First-principles data

[GGA-PBEsol] NbIn in I4/mmm, Ga substituting for In, 1 in 12: density of states within about 0.4 eV of the Fermi level = 0.615 states/eV per atom
[HSE06 hybrid DFT] tetragonal SnCd₂Se₄ in I4̄: hole mass (harmonic mean over directions) = 0.358 m_e
[DFT-LDA] tetragonal Cu₄NiRh(110) surface in P4/mmm, 7.3 Å film: work function = 5.18 eV
[r2SCAN meta-GGA] Si4Ge3Sn in C2, Pb substituting for Sn, 1 in 6: lattice constant a = 8.052 Å, lattice constant b = 11.38 Å, lattice constant c = 3.991 Å, mean distance from the doped site to its 4 nearest neighbours = 2.594 Å, change in volume per atom = 0.373 %
[HSE06 hybrid DFT] monoclinic Bi₂SO₆ in C2/c: lattice constant a = 14.16 Å, lattice constant b = 4.287 Å, lattice constant c = 8.214 Å, density = 7.588 g/cm³, mean distance to the nearest neighbour = 1.789 Å, β of the conventional cell = 106.5 °
[GGA-PBEsol] hexagonal SnTi₂(101̄0) surface in P6₃/mmc, 12.2 Å film: surface energy = 1.90 J/m2
[GGA-PBEsol] rhombohedral Y₃O in R3̄c, substitutional F on the O site, 1 in 8: density of states within about 0.4 eV of the Fermi level = 1.067 states/eV per atom
[GGA-PBEsol] beta1-AlCu₃ in Fm3̄m, substitutional Cr on the Al site, 1 in 8 (remark: doubtful): substitution energy = 1.89 eV
[rev-vdW-DF2] trigonal W₃TaSe₅Te₃ in P3m1, substitutional Cl on the Se site (site 1 of 5), 1 in 15 (remark: doubtful: it includes the strain energy of another functional's geometry): substitution energy = 0.72 eV
[rMS-RPBEl] hexagonal InScS₂(112̄0) surface in P6₃/mmc, 9.2 Å film: electron affinity = 2.66 eV
[r2SCAN meta-GGA] trigonal LuY₃La₂O₉ in P3m1, neutral missing La atom (site 1 of 2), 45-atom cell: mean outward shift of the defect site's first shell of neighbours = 0.196 Å, largest shift of a host atom = 0.330 Å
[r2SCAN meta-GGA] trigonal Al₈Hf₃Sc in P3m1: density of states within about 0.4 eV of the Fermi level = 0.381 states/eV per atom